Calculated properties

## freestanding (100)-oriented HfO<sub>2</sub> thin film 4 cation layers thick, cut from the ferroelectric orthorhombic Pca2_1 phase, polar axis along c, 2 O per surface replaced by 2 F each, per 25 Å² cell
r²SCAN+rVV10 results
remark: not checked against measurements; the k-mesh can miss a band edge
electron affinity (EA) based on the bulk conduction band edge, averaged over the top and bottom surfaces: 4.49 eV

## a free-standing (111) film of 6 cation layers cut from polar orthorhombic (Pca21) ZrO2, polar axis c, 1×2 cell, with 2 × (OH⁻ added on the positive face and H⁺ added on the negative face) per 92 Å² cell
r²SCAN+rVV10 results
remark: not checked against measurements; sensitive to the arrangement of H; the k-mesh can miss a band edge
electron affinity E<sub>vac</sub> − E<sub>C</sub> (bulk E<sub>C</sub>, surface with positive bound polarization charge): 2.32 eV
EA (bulk band edge, negative polar face): 2.06 eV

## antipolar o-Hf<sub>0.5</sub>Zr<sub>0.5</sub>O<sub>2</sub> (100) film (Pbca, freestanding, 6 cation layers thick), alternating Hf/Zr planes, 2 F substituting for each of 2 O per 27 Å² per side, indexed to a 10.0 × 5.2 × 5.1 Å cell
r²SCAN+rVV10 results
remark: not checked against measurements; the k-mesh can miss a band edge
electron affinity (EA) based on the bulk conduction band edge, averaged over the top and bottom surfaces: 3.50 eV